Computed values

crystal; space group; functional; remark; result
pyrite-type CdO2; -; DFT-r2SCAN; -; "electronic permittivity 3.90; ionic permittivity 5.31; refractive index 1.97; birefringence 0.000; reflectance below the gap 0.107; electronic polarisability 4.40 Å³ per formula unit"
tetragonal Ba2CrMoO6; I4/mmm, No. 139; r²SCAN+U and HSE06; -; "electronic permittivity 5.45; ionic permittivity 18.9; refractive index 2.33; birefringence 0.027; reflectance below the gap 0.160; electronic polarisability 18.4 Å³ per formula unit"
cubic Sr2MnTiO6; Fm-3m, No. 225; DFT-HSE06; -; "electronic permittivity 5.79; refractive index 2.41; birefringence 0.000; reflectance below the gap 0.170; electronic polarisability 16.8 Å³ per formula unit"
monoclinic C4H5LiO2; C2/c, No. 15; r²SCAN and r²SCAN+rVV10; -; "electronic permittivity 2.55; ionic permittivity 0.99; refractive index 1.60; birefringence 0.285; reflectance below the gap 0.053; electronic polarisability 8.87 Å³ per formula unit"
Ca3Si2P4; P21/c; DFT-HSE06; -; "electronic permittivity 8.07; refractive index 2.84; birefringence 0.182; reflectance below the gap 0.230; electronic polarisability 33.0 Å³ per formula unit"
monoclinic Ca2MnNbO6; P21/c, No. 14; r²SCAN+U and HSE06; -; "electronic permittivity 4.81; ionic permittivity 24.6; refractive index 2.19; birefringence 0.080; reflectance below the gap 0.140; electronic polarisability 15.6 Å³ per formula unit"
cubic Ba2YFeO6; Fm-3m, No. 225; r²SCAN+U and HSE06; -; "electronic permittivity 5.84; ionic permittivity 19.4; refractive index 2.42; birefringence 0.000; reflectance below the gap 0.172; electronic polarisability 20.3 Å³ per formula unit"
monoclinic CaYF5; C2/c, No. 15; DFT-r2SCAN; has imaginary modes; "electronic permittivity 2.39; refractive index 1.55; birefringence 0.031; reflectance below the gap 0.046; electronic polarisability 6.69 Å³ per formula unit; highest polar longitudinal frequency 524 cm-1"
rhombohedral GaGeSe; R-3m, No. 166; DFT-HSE06; -; "electronic permittivity 8.37; refractive index 2.89; birefringence 0.347; reflectance below the gap 0.236; electronic polarisability 12.3 Å³ per formula unit"
orthorhombic BaYAgSe2S; Cmcm, No. 63; r²SCAN and r²SCAN+rVV10; -; "electronic permittivity 6.42; ionic permittivity 8.30; refractive index 2.53; birefringence 0.121; reflectance below the gap 0.188; electronic polarisability 23.6 Å³ per formula unit"
Mg3In2Se6; R3; DFT-HSE06; -; "electronic permittivity 5.20; refractive index 2.28; birefringence 0.006; reflectance below the gap 0.152; electronic polarisability 42.4 Å³ per formula unit"
tetragonal Ca4Al6WO16; I-4, No. 82; DFT-HSE06; -; "electronic permittivity 2.54; refractive index 1.59; birefringence 0.002; reflectance below the gap 0.052; electronic polarisability 32.8 Å³ per formula unit"
tetragonal Ba4Zr3TiO12; P4/mmm, No. 123; DFT-HSE06; -; "electronic permittivity 4.49; refractive index 2.12; birefringence 0.005; reflectance below the gap 0.129; electronic polarisability 36.9 Å³ per formula unit"
trigonal CaHfIrO6; P-31c, No. 163; r²SCAN and HSE06; -; "electronic permittivity 5.13; ionic permittivity 14.8; refractive index 2.27; birefringence 0.462; reflectance below the gap 0.150; electronic polarisability 16.6 Å³ per formula unit"
tetragonal Li2RhF6; P42/mnm, No. 136; PBEsol+U; has imaginary modes; "electronic permittivity 2.86; refractive index 1.69; birefringence 0.035; reflectance below the gap 0.066; electronic polarisability 8.91 Å³ per formula unit; highest polar longitudinal frequency 649 cm-1"
SrCaGeS4; P21/m; DFT-HSE06; -; "electronic permittivity 4.54; refractive index 2.13; birefringence 0.017; reflectance below the gap 0.130; electronic polarisability 21.9 Å³ per formula unit"